1. SnPd (space group #194), (10-10) facet, 14.1-Å-thick slab: HISS density of states within about 0.2 eV of the Fermi level 0.447 states/eV per atom
2. Pd3Se (space group Cmcm), (110) surface, 13.6 Å film: r2SCAN density of states within about 0.2 eV of the Fermi level 0.550 states/eV per atom
3. VSn2S2Se4 (space group Cm): rVV10 density of states within about 0.2 eV of the Fermi level 0.505 states/eV per atom, spin polarisation near the Fermi level 52.45 %, largest spin moment on one atom 0.928 μB
4. MoSi₃C₄ (space group #8): LDA density of states within about 0.2 eV of the Fermi level 0.320 states/eV per atom
5. Al₄YMg (space group #71), (100) facet, 8.9-Å-thick slab: HSE06 density of states within about 0.2 eV of the Fermi level 0.436 states/eV per atom
6. Hf2Ru (space group P4/mmm), (110) surface, 4.5 Å film: vdW-DF3-opt1 density of states within about 0.2 eV of the Fermi level 1.013 states/eV per atom
7. PdAu4Al (space group Amm2), (010) surface, 6.0 Å film: PBEsol (remark: doubtful) density of states within about 0.2 eV of the Fermi level 0.291 states/eV per atom
8. Ca5Au4In (space group P4/mmm), (110) surface, 10.1 Å film: HSE12s density of states within about 0.2 eV of the Fermi level 0.521 states/eV per atom
9. Y3Ru2Ni (space group P4/mmm): r2SCAN density of states within about 0.2 eV of the Fermi level 0.371 states/eV per atom
10. ZnTi₂Zr₃, film with its surfaces parallel to the (110) planes, approximately 9 Å thick, with Hf on the outermost Ti sites: PBEsol (remark: doubtful) density of states within about 0.2 eV of the Fermi level 1.335 states/eV per atom
11. V₂Ti₂C₃ (space group #12): HSE06 density of states within about 0.2 eV of the Fermi level 0.284 states/eV per atom
12. ZrCu2Ga (space group Fm-3m), (110) surface, 6.5 Å film: LDA density of states within about 0.2 eV of the Fermi level 0.617 states/eV per atom
13. Cu₃NiCo (space group #107), (110) facet, 7.0-Å-thick slab: PBEsol density of states within about 0.2 eV of the Fermi level 0.833 states/eV per atom, spin polarisation near the Fermi level -58.56 %, largest spin moment on one atom 1.848 μB
14. PdMoHf₂ (space group #123), (110) facet, 7.0-Å-thick slab: vdW-DF-cx density of states within about 0.2 eV of the Fermi level 1.126 states/eV per atom
15. LaRhPtAl2 (space group P4/nmm), (100) surface, 8.7 Å film: vdW-DF3-opt1 density of states within about 0.2 eV of the Fermi level 0.721 states/eV per atom
16. CuNi₂Ru (space group #187), (11-20) facet, 7.7-Å-thick slab: LDA density of states within about 0.2 eV of the Fermi level 1.489 states/eV per atom